[r²SCAN] SrPd2InGe [P4/nmm]: R(450 nm) = 43 %, R(550 nm) = 68 %, R(633 nm) = 72 %, R(650 nm) = 72 %
[r²SCAN] B2 Ca1 Rh2 [I4/mmm]: R(450 nm) = 32 %, R(550 nm) = 41 %, R(633 nm) = 39 %, R(650 nm) = 38 %
[r²SCAN] Mg3Ni2Ga [Fd-3m]: R(450 nm) = 55 %, R(550 nm) = 69 %, R(633 nm) = 69 %, R(650 nm) = 69 %
[r²SCAN] Sb4 Ti1 Zr3 [R3]: R(450 nm) = 44 %, R(550 nm) = 47 %, R(633 nm) = 48 %, R(650 nm) = 49 %
[r²SCAN] In1 Mg1 Pd1 Sc1 [F4̄3m]: R(450 nm) = 35 %, R(550 nm) = 47 %, R(633 nm) = 58 %, R(650 nm) = 59 %
[r²SCAN] La1 Mg4 Pt1 [Pmma]: R(450 nm) = 60 %, R(550 nm) = 60 %, R(633 nm) = 68 %, R(650 nm) = 68 %
[r²SCAN] ZrV2Al4 [I4/mmm]: R(450 nm) = 47 %, R(550 nm) = 55 %, R(633 nm) = 51 %, R(650 nm) = 51 %
[r²SCAN] Sn5 Y1 [Pmmn]: R(450 nm) = 74 %, R(550 nm) = 76 %, R(633 nm) = 74 %, R(650 nm) = 74 %